Computed values

Crystal & System & Method & Remark & Site-to-site variation in the centroid shift of the oxygen K-edge absorption spectrum (1σ, 32 sites) [eV] & Mean O K-edge XAS centroid shift for the 11 sites bonded to 2 Ga and 1 Zn, relative to the same atom in the defect-free structure [eV] & O K-edge NEXAFS centroid shift from the defect-free reference at the same atom, averaged over 13 sites with 3 Ga nearest neighbors [eV] & Mean O K-edge XAS centroid shift for the 3 sites bonded to 1 Ga and 3 Zn, relative to the same atom in the defect-free structure [eV] \\
\hline
amorphous Ga-Zn oxide (Ga:Zn = 2:1) & O atom (of those within 4 Å) whose 1s level changes most at an O vacancy (charge 0) & r2SCAN with a full core hole & such values missed their lab check; a learned potential made the glass; some sites include a lasting rearrangement of the glass & 0.17 & 0.11 & 0.02 & -0.20 \\